According to r2SCAN+rVV10, a free-standing (201) slab of antipolar orthorhombic (Pbca) ZrO2 with 3 cation layers (indexed with a = 10.1 Å, b = 5.3 Å, c = 5.1 Å, no adsorbates) (remark: not checked against measurements; the film left that phase as it relaxed, and what it became depends on the search) has an average bond distance in metal layer 1 counting inward from the surface (mean of top and bottom) of 2.075 angstrom and an average bond distance in metal layer 2 counting inward from the surface (mean of top and bottom) of 2.145 angstrom.